{"formula": "tetragonal Ra2MgF6", "sg": "I4/mmm", "xc": "HSE06 hybrid DFT", "calculated direct band gap [eV]": 8.555}